Relaxed structures from a DFT study of these cases:
- an N vacancy with added H near the interface of Al2SiO5 on GaN(0001)
- an N vacancy near the interface of Al2SiO5 on GaN(0001)

They can include metastable forms and reference structures, such as a clean host or a free molecule. Learned potentials proposed many of the starting structures, and made any amorphous part.

A periodic cell (Al30Ga75H5N74O76Si15), relaxed in r2SCAN:
275
Lattice="11.4785 0 0 -0.4415 11.47 0 0.5053 -0.5656 23.5528" pbc="T T T"
N 3.582 0.938 0.023
N 7.232 8.62 0.039
N 0.992 10.151 0.031
N 0.461 1.678 0.052
N 2.689 3.98 0.078
N 8.068 5.569 0.071
N 10.277 7.862 0.058
N 9.374 10.885 0.069
Ga 8.454 0.74 0.495
Ga 5.378 1.51 0.491
Ga 7.564 3.749 0.541
Ga 3.634 7.549 0.535
Ga 10.676 3.021 0.635
Ga 4.502 4.534 0.572
Ga 1.408 5.313 0.619
Ga 9.869 6.02 0.604
Ga 6.69 6.841 0.622
Ga 0.58 8.347 0.65
Ga 5.843 9.845 0.561
Ga 2.814 10.568 0.584
Ga 2.237 2.208 0.679
Ga 8.931 9.095 0.719
Ga -0.338 11.391 0.704
N 8.464 0.703 2.476
N 5.39 1.461 2.472
N 7.588 3.758 2.507
N 4.506 4.518 2.539
N 3.611 7.578 2.53
N 5.842 9.894 2.526
N 2.752 10.633 2.547
N 2.282 2.211 2.605
N 10.674 3.001 2.579
N 1.415 5.32 2.567
N 9.816 6.057 2.563
N 6.716 6.825 2.579
N 0.556 8.351 2.582
N 8.941 9.114 2.635
N -0.354 11.389 2.62
Ga 6.709 0.2 3.163
Ga 3.636 0.941 3.182
Ga 0.507 1.715 3.221
Ga 8.897 2.485 3.167
Ga 5.824 3.246 3.152
Ga 2.743 4.027 3.167
Ga 11.133 4.786 3.204
Ga 8.039 5.54 3.179
Ga 4.94 6.305 3.17
Ga 1.878 7.084 3.228
Ga 10.27 7.832 3.229
Ga 7.151 8.607 3.204
Ga 4.075 9.356 3.174
Ga 0.998 10.132 3.228
Ga 9.344 10.912 3.22
N 6.712 0.195 5.127
N 3.615 0.955 5.146
N 8.902 2.48 5.123
N 5.821 3.246 5.111
N 2.735 4.035 5.118
N 11.133 4.781 5.149
N 8.04 5.535 5.14
N 4.941 6.307 5.131
N 4.068 9.369 5.141
N 0.501 1.711 5.159
N 1.864 7.093 5.174
N 10.268 7.847 5.177
N 7.154 8.607 5.156
N 0.986 10.143 5.178
N 9.359 10.905 5.165
Ga 2.268 2.259 5.721
Ga 11.569 -0.074 5.823
Ga 8.476 0.703 5.789
Ga 5.388 1.472 5.755
Ga 10.663 3 5.769
Ga 7.578 3.749 5.772
Ga 4.503 4.524 5.765
Ga 1.418 5.304 5.779
Ga 9.808 6.056 5.777
Ga 6.703 6.812 5.768
Ga 3.64 7.586 5.8
Ga 0.553 8.368 5.835
Ga 8.923 9.114 5.794
Ga 5.827 9.877 5.791
Ga 2.751 10.633 5.808
N 8.488 0.695 7.736
N 5.358 1.461 7.717
N 2.223 2.291 7.658
N 10.659 3.006 7.718
N 7.562 3.731 7.729
N 4.495 4.511 7.72
N 1.414 5.32 7.726
N 9.817 6.06 7.721
N 6.7 6.801 7.717
N 3.647 7.586 7.746
N 8.937 9.106 7.746
N 5.832 9.871 7.742
N 11.573 -0.082 7.789
N 0.577 8.399 7.79
N 2.759 10.654 7.798
Ga 3.556 1.022 8.204
Ga 0.483 1.726 8.35
Ga 11.138 4.781 8.348
Ga 8.04 5.529 8.311
Ga 6.708 0.198 8.352
Ga 8.91 2.482 8.37
Ga 5.788 3.227 8.411
Ga 2.727 4.05 8.351
Ga 4.94 6.283 8.4
Ga 1.89 7.091 8.394
Ga 10.286 7.844 8.371
Ga 7.167 8.579 8.356
Ga 9.352 10.879 8.424
Ga 4.084 9.346 8.458
Ga 1.014 10.175 8.52
H 3.191 1.399 9.817
N 8.068 5.498 10.236
N 6.77 0.172 10.259
N 0.45 1.713 10.318
N 8.927 2.484 10.329
N 2.716 4.061 10.326
N 11.162 4.763 10.299
N 1.916 7.08 10.327
N 10.356 7.819 10.308
N 7.208 8.519 10.297
N 5.736 3.108 10.356
N 4.953 6.206 10.354
N 4.153 9.241 10.4
N 9.352 10.851 10.403
N 1.101 10.24 10.53
Ga 2.175 2.319 10.814
Ga 9.827 6.044 10.85
Ga 7.53 3.737 10.854
Ga 6.727 6.74 10.877
Ga 5.934 9.828 10.889
Ga 11.539 -0.07 11.043
Ga 8.469 0.702 10.964
Ga 10.658 3.025 10.971
Ga 4.499 4.448 11.043
Ga 1.411 5.347 10.96
Ga 0.645 8.384 10.958
Ga 8.96 9.011 11.006
Ga 5.323 1.15 11.128
Ga 3.672 7.488 11.126
Ga 3.136 10.643 11.341
H 9.051 8.672 12.493
O 2.264 2.028 12.639
O 6.023 10.403 12.589
O 7.597 3.829 12.702
O 9.799 5.68 12.697
O 6.837 6.387 12.666
O 8.404 1.085 12.839
O 0.95 8.155 12.776
O 11.12 0.353 12.899
O 5.541 1.823 12.895
O 11.121 3.146 12.868
O 4.128 4.099 12.906
O 1.176 5.441 12.862
O 3.583 6.964 12.884
O 3.357 9.968 13.062
Al 7.184 2.268 13.44
Al 0.648 1.759 13.477
Al 11.132 4.821 13.495
Al 8.197 5.431 13.496
Al 3.895 2.18 13.576
Al 2.145 6.646 13.788
Al 9.539 0.159 13.887
O 8.133 10.087 14.018
Si 6.439 10.079 14.083
Si 0.535 8.8 14.201
Al 6.317 7.011 14.262
Si 4.243 4.72 14.431
Si 2.881 10.65 14.421
O 3.489 0.757 14.484
O 10.475 8.832 14.502
O 1.289 10.196 14.489
O 8.095 7.012 14.621
O 5.928 8.633 14.563
O 5.535 5.551 14.823
O 8.79 4.473 14.856
Al 8.805 8.61 14.851
O 0.864 1.758 15.147
O 7.224 2.368 15.118
O 4.043 3.195 15.121
O 2.933 5.484 15.106
O 1.166 7.531 15.096
O 6.457 -0.307 15.171
O 11.207 5.245 15.274
O 9.806 0.72 15.473
O 3.54 10.249 15.92
Si 9.773 4.756 16.03
Al 0.094 6.764 16.438
O 8.587 9.209 16.424
Al 1.06 0.839 16.539
Si 6.697 2.436 16.583
Al 5.598 -0.369 16.665
O 5.312 1.538 16.825
Al 3.63 2.44 16.775
O 10.11 3.37 16.861
O 0.753 10.607 16.918
Al 9.495 1.354 17.002
O 1.778 3.527 17.011
Al 2.774 5.071 16.971
O 9.691 6.118 16.952
O 6.631 3.897 17.212
O 2.697 1.001 17.257
O 1.455 6.198 17.433
O 11.153 8.164 17.404
Al 2.644 10.665 17.439
O 7.784 1.598 17.543
Al 11.712 3.251 17.726
O 4.031 3.928 17.734
O 3.882 6.641 17.693
O 6.698 6.799 17.72
Si 8.129 9.704 17.835
O 6.517 10.144 17.767
O 11.312 1.4 17.877
Si 0.377 9.436 17.992
O 9.368 -0.282 18.22
Al 8.421 6.749 18.218
O 2.012 9.078 18.226
O 4.202 10.858 18.255
Si 5.313 6.925 18.52
Al 2.402 7.346 18.455
Al 5.586 4.112 18.584
O 8.427 8.453 18.835
O 11.306 4.12 19.178
Al 5.437 10.09 19.232
O 11.218 10.19 19.234
Al 10.743 0.156 19.251
O 8.808 5.323 19.267
O 4.962 8.329 19.28
Al 7.535 1.736 19.391
O 9.156 2.557 19.455
O 5.385 5.608 19.545
O 6.196 2.832 19.628
Si 9.744 4.106 19.667
O 7.095 0.087 19.967
O 2.059 6.976 20.057
O 10.674 0.913 20.9
O 5.349 10.04 21.093
O 1.742 -0.358 21.291
O 7.653 1.982 21.342
O 1.409 2.578 21.295
O 10.102 3.832 21.296
O 2.322 4.737 21.301
O 9.383 7.312 21.294
O 6.352 7.51 21.341
O 8.043 9.869 21.346
O 4.602 2.619 21.406
O 0.232 8.657 21.449
O 2.929 9.061 21.354
Al 9.426 2.154 21.533
Si 6.231 2.945 21.509
O 6.691 4.487 21.493
Al 5.668 5.888 21.5
O 0.269 6.033 21.463
Si 2.42 6.365 21.495
O 4.051 6.691 21.497
Al 4.606 8.449 21.524
Si 6.756 10.815 21.484
Al 0.45 4.245 21.554
Al 0.824 1.002 21.75
Al 7.928 8.15 21.689
Al 3.042 3.216 21.784
Si 1.518 9.605 21.807
Si 10.868 7.327 21.853
H 4.038 0.373 22.555
H 8.536 5.017 22.603
H 9.878 10.241 22.603
N 7.175 -0.328 23.255
N 9.458 1.946 23.426
N 6.306 2.706 23.412
N 2.31 6.538 23.363
N 11.685 4.184 23.501
N 5.471 5.732 23.523
N 4.626 8.751 23.491

A periodic cell (Al30Ga75H5N74O76Si15, charge -2), relaxed in r2SCAN:
275
Lattice="11.4785 0 0 -0.4415 11.47 0 0.5053 -0.5656 23.5528" pbc="T T T"
N 3.579 0.939 0.014
N 0.458 1.678 0.044
N 7.23 8.621 0.028
N 0.991 10.152 0.026
N 2.687 3.982 0.071
N 8.066 5.569 0.064
N 10.278 7.863 0.056
N 9.372 10.886 0.063
Ga 8.45 0.742 0.497
Ga 5.375 1.511 0.494
Ga 7.561 3.749 0.542
Ga 3.633 7.551 0.539
Ga 10.674 3.02 0.635
Ga 4.501 4.535 0.577
Ga 1.408 5.315 0.623
Ga 9.867 6.021 0.608
Ga 6.687 6.843 0.621
Ga 5.84 9.845 0.564
Ga 2.814 10.569 0.587
Ga 2.235 2.208 0.678
Ga 0.581 8.35 0.654
Ga 8.926 9.097 0.719
Ga -0.34 11.392 0.708
N 8.459 0.704 2.47
N 5.387 1.462 2.462
N 7.585 3.758 2.501
N 4.505 4.519 2.534
N 3.61 7.582 2.524
N 5.838 9.897 2.522
N 2.75 10.634 2.538
N 2.28 2.212 2.593
N 10.673 3.001 2.57
N 1.414 5.321 2.562
N 9.815 6.059 2.557
N 6.714 6.828 2.57
N 0.555 8.355 2.579
N 8.938 9.116 2.629
N -0.356 11.389 2.615
Ga 6.701 0.206 3.178
Ga 3.634 0.941 3.193
Ga 0.509 1.717 3.231
Ga 8.896 2.485 3.174
Ga 5.821 3.242 3.166
Ga 2.742 4.023 3.179
Ga 11.131 4.786 3.208
Ga 8.035 5.542 3.183
Ga 4.938 6.306 3.177
Ga 1.877 7.085 3.233
Ga 10.268 7.835 3.235
Ga 7.147 8.611 3.212
Ga 4.069 9.362 3.192
Ga 1.001 10.137 3.244
Ga 9.342 10.915 3.228
N 6.7 0.203 5.129
N 3.612 0.955 5.128
N 8.905 2.48 5.117
N 5.817 3.239 5.111
N 2.734 4.031 5.112
N 11.13 4.78 5.141
N 8.038 5.539 5.131
N 4.939 6.311 5.124
N 4.061 9.38 5.144
N 0.504 1.711 5.152
N 1.862 7.094 5.165
N 10.267 7.85 5.172
N 7.151 8.611 5.154
N 0.989 10.149 5.179
N 9.354 10.909 5.163
Ga 11.569 -0.068 5.838
Ga 8.465 0.707 5.803
Ga 5.355 1.468 5.815
Ga 2.281 2.245 5.763
Ga 10.67 2.996 5.783
Ga 7.577 3.747 5.776
Ga 4.501 4.523 5.775
Ga 1.42 5.301 5.785
Ga 9.808 6.057 5.783
Ga 6.701 6.815 5.776
Ga 3.637 7.593 5.808
Ga 0.557 8.375 5.844
Ga 8.921 9.119 5.803
Ga 5.821 9.886 5.807
Ga 2.752 10.663 5.867
N 8.478 0.699 7.739
N 5.324 1.459 7.743
N 2.222 2.289 7.657
N 10.661 3.006 7.718
N 7.577 3.739 7.714
N 4.498 4.514 7.709
N 1.409 5.328 7.714
N 9.818 6.063 7.715
N 6.702 6.806 7.715
N 3.645 7.583 7.74
N 8.936 9.111 7.744
N 5.831 9.877 7.747
N 11.568 -0.077 7.786
N 0.574 8.398 7.784
N 2.759 10.67 7.813
Ga 8.042 5.531 8.316
Ga 6.677 0.222 8.372
Ga 0.508 1.732 8.376
Ga 8.916 2.486 8.379
Ga 5.795 3.217 8.407
Ga 2.72 4.035 8.353
Ga 11.142 4.779 8.353
Ga 4.935 6.278 8.403
Ga 1.888 7.089 8.402
Ga 10.287 7.848 8.374
Ga 7.163 8.587 8.364
Ga 9.352 10.89 8.431
Ga 4.066 9.358 8.459
Ga 1.023 10.184 8.53
Ga 3.507 1.045 8.597
N 8.085 5.52 10.237
N 6.755 0.189 10.278
N 0.493 1.712 10.324
N 8.955 2.49 10.331
N 5.826 3.16 10.329
N 2.705 4.074 10.29
N 11.16 4.768 10.301
N 4.959 6.196 10.346
N 1.909 7.076 10.331
N 10.35 7.82 10.304
N 7.213 8.526 10.3
N 4.167 9.201 10.387
N 9.349 10.862 10.4
N 1.065 10.207 10.522
Ga 2.413 2.156 10.713
Ga 9.837 6.05 10.849
Ga 7.569 3.753 10.853
Ga 1.431 5.315 10.944
Ga 6.722 6.743 10.869
Ga 5.922 9.839 10.878
Ga 11.553 -0.051 11.031
Ga 8.466 0.715 10.96
Ga 10.712 3.008 10.963
Ga 4.49 4.403 10.991
Ga 0.64 8.379 10.956
Ga 8.964 9.024 11.001
Ga 3.677 7.47 11.115
Ga 5.287 1.193 11.177
Ga 3.175 10.649 11.307
H 3.959 2.209 11.473
H 9.091 8.711 12.493
O 6.055 10.327 12.601
O 2.137 2.063 12.652
O 7.648 3.839 12.71
O 9.807 5.723 12.709
O 6.84 6.402 12.666
O 8.433 1.071 12.846
O 0.935 8.14 12.786
O 11.11 0.335 12.908
O 11.041 3.158 12.891
O 4.145 4.134 12.876
O 1.178 5.439 12.86
O 3.594 6.969 12.885
O 5.638 1.808 12.976
O 3.345 9.904 13.051
Al 3.871 2.185 13.401
Al 0.603 1.78 13.469
Al 7.246 2.277 13.461
Al 11.131 4.831 13.478
Al 8.203 5.446 13.486
Al 2.149 6.649 13.767
Al 9.553 0.133 13.882
O 8.149 10.06 14.049
Si 6.454 10.049 14.099
Si 0.548 8.8 14.208
Al 6.308 7.004 14.261
O 3.508 0.763 14.396
Si 4.246 4.708 14.404
Si 2.886 10.658 14.368
O 1.288 10.205 14.494
O 8.089 7.012 14.628
O 5.931 8.62 14.624
O 10.495 8.796 14.562
O 5.532 5.543 14.829
O 8.764 4.504 14.872
Al 8.816 8.592 14.872
O 4.035 3.178 15.06
O 2.936 5.477 15.093
O 1.196 7.537 15.106
O 6.493 -0.32 15.179
O 0.79 1.776 15.158
O 7.356 2.341 15.152
O 11.197 5.257 15.274
O 9.815 0.649 15.491
O 3.544 10.275 15.892
Si 9.765 4.766 16.027
Al 0.106 6.77 16.421
Al 1.045 0.827 16.509
O 8.596 9.152 16.463
Al 5.59 -0.375 16.636
Si 6.725 2.421 16.573
Al 3.65 2.422 16.682
O 5.332 1.53 16.787
O 10.09 3.364 16.849
Al 2.765 5.052 16.929
O 0.751 10.602 16.925
Al 9.49 1.361 16.976
O 1.759 3.533 16.989
O 9.691 6.116 16.968
O 2.699 1.001 17.2
O 6.639 3.88 17.209
O 1.461 6.19 17.421
O 11.169 8.147 17.433
Al 2.643 10.667 17.402
O 7.79 1.585 17.566
Al 11.702 3.242 17.695
O 4.029 3.905 17.685
O 3.888 6.638 17.683
O 6.7 6.79 17.733
O 6.519 10.127 17.777
O 11.302 1.392 17.874
Si 8.129 9.685 17.856
Si 0.39 9.429 18
O 9.364 -0.307 18.24
Al 8.424 6.748 18.219
O 2.027 9.074 18.215
O 4.199 10.856 18.237
Al 2.404 7.335 18.437
Si 5.308 6.914 18.518
Al 5.567 4.094 18.56
O 8.417 8.44 18.872
Al 10.746 0.153 19.238
O 11.301 4.113 19.152
Al 5.426 10.084 19.22
O 11.233 10.192 19.241
O 8.808 5.323 19.278
O 4.955 8.319 19.283
Al 7.532 1.736 19.394
O 9.152 2.559 19.471
O 5.368 5.588 19.536
O 6.188 2.83 19.624
Si 9.749 4.106 19.661
O 7.083 0.091 19.972
O 2.059 6.974 20.045
O 10.676 0.911 20.892
O 5.343 10.034 21.083
O 1.747 -0.356 21.29
O 7.649 1.986 21.341
O 1.409 2.578 21.292
O 10.115 3.834 21.291
O 2.319 4.738 21.296
O 9.386 7.31 21.297
O 6.351 7.501 21.331
O 2.924 9.056 21.347
O 8.035 9.868 21.341
O 4.597 2.62 21.4
O 0.231 8.658 21.445
Al 9.426 2.158 21.521
Si 6.228 2.945 21.507
O 6.69 4.487 21.487
Al 5.662 5.882 21.496
O 0.273 6.036 21.459
Si 2.414 6.367 21.487
O 4.047 6.688 21.487
Al 4.603 8.444 21.515
Si 6.748 10.813 21.481
Al 0.452 4.246 21.563
Al 0.822 1.001 21.746
Al 7.926 8.148 21.677
Al 3.04 3.217 21.783
Si 1.517 9.606 21.807
Si 10.87 7.328 21.856
H 4.037 0.372 22.546
H 8.534 5.018 22.597
H 9.875 10.244 22.597
N 7.17 -0.327 23.248
N 9.456 1.947 23.415
N 6.302 2.707 23.405
N 2.308 6.54 23.356
N 11.685 4.186 23.499
N 5.467 5.732 23.514
N 4.624 8.75 23.48

A periodic cell (Al30Ga75H5N74O76Si15, charge +2), relaxed in r2SCAN:
275
Lattice="11.4785 0 0 -0.4415 11.47 0 0.5053 -0.5656 23.5528" pbc="T T T"
N 3.601 0.919 0.026
N 0.478 1.657 0.045
N 1.005 10.13 0.028
N 2.706 3.955 0.077
N 8.086 5.551 0.076
N 10.289 7.841 0.053
N 7.249 8.607 0.05
N 9.393 10.866 0.077
Ga 8.472 0.713 0.511
Ga 5.398 1.494 0.487
Ga 3.652 7.529 0.538
Ga 7.581 3.737 0.556
Ga 4.518 4.513 0.567
Ga 1.423 5.284 0.62
Ga 9.889 6.001 0.605
Ga 6.71 6.825 0.626
Ga 0.591 8.326 0.645
Ga 5.858 9.832 0.56
Ga 2.826 10.551 0.583
Ga 2.254 2.185 0.68
Ga 10.704 2.996 0.651
Ga 8.953 9.075 0.725
Ga -0.318 11.374 0.708
N 8.494 0.683 2.49
N 5.417 1.445 2.475
N 7.62 3.741 2.521
N 4.527 4.499 2.543
N 3.632 7.555 2.536
N 5.865 9.876 2.527
N 2.309 2.189 2.612
N 10.71 2.976 2.599
N 1.442 5.292 2.578
N 9.846 6.036 2.571
N 6.74 6.808 2.586
N 0.579 8.328 2.586
N 8.966 9.096 2.645
N 2.773 10.614 2.553
N -0.327 11.375 2.63
Ga 5.852 3.234 3.144
Ga 6.737 0.181 3.156
Ga 3.663 0.922 3.179
Ga 0.546 1.694 3.243
Ga 8.931 2.466 3.173
Ga 2.768 3.998 3.179
Ga 11.161 4.764 3.214
Ga 8.067 5.527 3.179
Ga 4.965 6.285 3.169
Ga 1.9 7.058 3.229
Ga 10.293 7.811 3.231
Ga 7.175 8.591 3.202
Ga 4.098 9.334 3.162
Ga 1.018 10.11 3.225
Ga 9.375 10.892 3.225
N 6.755 0.173 5.123
N 8.953 2.464 5.141
N 5.864 3.245 5.107
N 8.075 5.53 5.145
N 4.971 6.289 5.141
N 4.098 9.343 5.135
N 3.659 0.932 5.157
N 0.56 1.69 5.199
N 2.768 3.994 5.15
N 11.169 4.756 5.171
N 1.891 7.061 5.189
N 10.291 7.829 5.19
N 7.18 8.594 5.164
N 1.005 10.12 5.185
N 9.398 10.889 5.181
Ga 5.442 1.466 5.718
Ga 11.601 -0.089 5.839
Ga 8.514 0.687 5.783
Ga 2.329 2.218 5.777
Ga 10.718 2.974 5.792
Ga 7.626 3.743 5.752
Ga 4.535 4.507 5.762
Ga 1.456 5.269 5.795
Ga 9.843 6.035 5.776
Ga 6.735 6.801 5.765
Ga 3.668 7.566 5.791
Ga 0.578 8.343 5.824
Ga 8.946 9.101 5.793
Ga 5.85 9.863 5.777
Ga 2.779 10.604 5.777
N 8.53 0.684 7.745
N 5.455 1.485 7.667
N 7.636 3.741 7.718
N 4.531 4.501 7.736
N 9.86 6.038 7.732
N 6.732 6.801 7.731
N 11.602 -0.087 7.835
N 2.333 2.211 7.772
N 10.743 2.969 7.762
N 1.465 5.266 7.761
N 3.673 7.568 7.756
N 0.594 8.369 7.799
N 8.946 9.104 7.761
N 5.837 9.869 7.75
N 2.777 10.607 7.762
Ga 3.699 0.936 8.202
Ga 6.75 0.193 8.304
Ga 5.871 3.26 8.345
Ga 8.08 5.535 8.311
Ga 10.288 7.831 8.346
Ga 0.576 1.7 8.429
Ga 8.967 2.475 8.352
Ga 2.783 3.997 8.403
Ga 11.176 4.758 8.364
Ga 4.972 6.274 8.385
Ga 1.913 7.056 8.374
Ga 7.17 8.587 8.363
Ga 4.087 9.334 8.431
Ga 9.374 10.873 8.439
Ga 1.032 10.149 8.468
H 3.915 0.863 9.816
N 6.69 0.233 10.248
N 8.085 5.534 10.247
N 8.975 2.488 10.306
N 11.18 4.753 10.342
N 1.912 7.059 10.318
N 10.295 7.824 10.291
N 7.137 8.585 10.321
N 0.585 1.696 10.44
N 5.847 3.242 10.35
N 2.773 4.009 10.394
N 4.968 6.222 10.353
N 4.082 9.285 10.425
N 9.313 10.879 10.441
N 1.014 10.189 10.542
Ga 5.358 1.456 10.786
Ga 7.643 3.767 10.899
Ga 9.833 6.049 10.854
Ga 6.737 6.776 10.875
Ga 0.553 8.289 10.918
Ga 5.858 9.9 10.937
Ga 8.419 0.758 10.976
Ga 10.69 3.008 10.99
Ga 1.446 5.317 10.956
Ga 8.909 9.03 11.014
Ga 11.49 -0.052 11.102
Ga 4.536 4.484 11.081
Ga 3.672 7.44 11.102
Ga 2.243 2.354 11.168
Ga 2.735 10.197 11.4
O 3.894 1.511 11.921
H 8.99 8.626 12.491
O 5.985 10.549 12.607
O 7.817 3.882 12.722
O 9.831 5.82 12.735
O 6.825 6.395 12.665
O 0.977 8.223 12.711
O 8.44 1.209 12.806
O 1.203 5.439 12.864
O 3.602 6.99 12.879
O 11.063 0.353 12.972
O 1.86 2.47 12.993
O 10.814 3.188 12.978
O 4.24 4.029 12.953
O 3.349 10.129 13.078
Al 11.134 4.888 13.47
Al 8.221 5.514 13.48
Al 3.546 2.247 13.593
Al 0.363 1.844 13.664
Al 9.45 0.186 13.833
Al 2.218 6.578 13.827
Al 8.221 2.631 13.969
O 8.118 10.127 13.986
Si 6.409 10.137 14.081
Si 0.52 8.754 14.165
Al 6.294 7.011 14.261
O 3.279 0.818 14.536
Si 4.315 4.658 14.489
O 5.947 8.654 14.485
O 10.458 8.736 14.455
O 1.243 10.154 14.492
Si 2.79 10.704 14.472
O 8.083 6.985 14.648
O 8.784 4.33 14.839
Al 8.784 8.609 14.816
O 6.799 2.472 14.921
O 5.573 5.543 14.853
O 1.173 7.487 15.043
O 2.989 5.467 15.111
O 6.437 -0.3 15.209
O 9.314 1.346 15.167
O 3.981 3.166 15.157
O 0.507 1.619 15.325
O 11.159 5.259 15.253
O 3.498 10.289 15.925
Si 9.76 4.758 16.037
O 8.601 9.351 16.33
Al 0.102 6.768 16.416
Si 6.567 2.454 16.485
Al 5.581 -0.355 16.703
Al 1.07 0.825 16.681
O 5.233 1.524 16.841
Al 3.583 2.437 16.837
Al 9.445 1.516 16.949
O 10.114 3.388 16.858
O 9.621 6.118 16.912
O 0.757 10.586 16.939
O 1.775 3.501 16.969
Al 2.786 5.07 16.991
O 6.554 3.906 17.153
O 2.684 0.992 17.36
O 7.706 1.634 17.413
O 1.445 6.187 17.419
O 11.136 8.159 17.361
Al 2.632 10.636 17.494
Al 0.245 3.249 17.736
O 3.866 6.631 17.701
O 6.686 6.806 17.71
O 6.5 10.145 17.746
O 3.998 3.923 17.779
Si 8.119 9.747 17.769
O 11.284 1.414 17.9
Si 0.338 9.419 18.009
O 9.342 -0.208 18.101
Al 8.398 6.747 18.231
O 1.972 9.056 18.269
O 4.195 10.828 18.274
Si 5.306 6.919 18.526
Al 2.387 7.327 18.485
Al 5.582 4.107 18.585
O 8.448 8.483 18.733
Al 10.671 0.179 19.236
O 11.301 4.127 19.162
Al 5.449 10.075 19.242
O 11.118 10.186 19.207
Al 7.532 1.734 19.33
O 9.148 2.55 19.292
O 8.809 5.313 19.251
O 4.96 8.321 19.28
O 5.394 5.603 19.542
O 6.203 2.825 19.606
Si 9.73 4.075 19.64
O 7.115 0.079 19.94
O 2.054 6.937 20.079
O 10.648 0.907 20.896
O 5.367 10.038 21.092
O 1.72 -0.393 21.267
O 7.686 1.986 21.3
O 1.414 2.554 21.281
O 10.087 3.764 21.259
O 2.328 4.715 21.312
O 9.383 7.321 21.275
O 6.367 7.507 21.339
O 2.944 9.051 21.349
O 8.059 9.861 21.326
O 4.623 2.612 21.4
O 0.219 5.983 21.449
O 0.251 8.618 21.436
Si 6.253 2.936 21.5
O 6.712 4.478 21.481
Al 5.693 5.88 21.508
Si 2.456 6.336 21.51
O 4.074 6.679 21.497
Al 4.621 8.444 21.532
Si 6.778 10.813 21.473
Al 9.432 2.116 21.598
Al 0.447 4.217 21.552
Al 0.824 0.978 21.738
Al 7.937 8.149 21.71
Al 3.054 3.19 21.781
Si 10.867 7.299 21.842
Si 1.525 9.579 21.802
H 4.059 0.354 22.557
H 8.551 4.996 22.608
H 9.897 10.221 22.611
N 7.198 -0.339 23.25
N 6.332 2.689 23.404
N 2.324 6.513 23.365
N 9.472 1.924 23.463
N 11.695 4.156 23.502
N 5.491 5.715 23.525
N 4.64 8.734 23.495
